Calculated properties

Cl/Ag(100) with 0.8 Cl atoms nm⁻² adsorbed on the originally clean surface, cell area 1.33 nm² / r²SCAN+rVV10 (remark: from a provisional projection) / mean Cl-Ag ICOHP (added Cl bonded to 4 Ag) -0.64 eV / mean Cl-Ag bond order ICOBI (added Cl bonded to 4 Ag) 0.10